{"formula": "orthorhombic CaIrO₃", "sg": "Cmcm", "xc": "DFT-r2SCAN", "DOS near E_F (about ±0.2 eV) [states/eV per atom]": 0.284, "spin polarisation of the electronic states near the Fermi level [%]": -66.02, "largest single-site spin moment (m_max) [μB]": 0.614}
{"formula": "tetragonal VNb₂GeSi₅", "sg": "I4mm", "case": "at 6 GPa", "xc": "WC", "DOS near E_F (about ±0.2 eV) [states/eV per atom]": 0.340}
{"formula": "B2 RuTa", "sg": "Pm-3m", "xc": "DFT-PBE", "DOS near E_F (about ±0.2 eV) [states/eV per atom]": 1.539, "mean Fermi speed [10⁵ m/s]": 3.348}
{"formula": "tetragonal Fe₂CoPd", "sg": "P4/mmm", "case": "-1.5% biaxial strain in the (001) plane, other dimensions held", "xc": "DFT-PBEsol", "DOS near E_F (about ±0.2 eV) [states/eV per atom]": 0.773, "mean Fermi speed [10⁵ m/s]": 3.298, "spin polarisation of the electronic states near the Fermi level [%]": -58.56, "largest single-site spin moment (m_max) [μB]": 2.752, "E_strained − E_unstrained [meV atom⁻¹]": 8.619, "mean biaxial stress (tension positive) [GPa]": -6.948}
{"formula": "tetragonal CoNiSi₄", "sg": "P4/mmm", "case": "+2% uniaxial strain along [001], other dimensions held", "xc": "DFT-r2SCAN", "DOS near E_F (about ±0.2 eV) [states/eV per atom]": 0.192}
{"formula": "tetragonal Fe₂CoNi", "sg": "P4/mmm", "xc": "DFT (LDA)", "DOS near E_F (about ±0.2 eV) [states/eV per atom]": 1.345, "spin polarisation of the electronic states near the Fermi level [%]": -77.21, "largest single-site spin moment (m_max) [μB]": 2.643}
{"formula": "trigonal NbSi₃C₄", "sg": "P3m1", "xc": "DFT-PBE", "DOS near E_F (about ±0.2 eV) [states/eV per atom]": 0.322}
{"formula": "tetragonal TiWCu₂", "sg": "P4/mmm", "xc": "DFT-PBEsol", "DOS near E_F (about ±0.2 eV) [states/eV per atom]": 1.027, "mean Fermi speed [10⁵ m/s]": 3.351}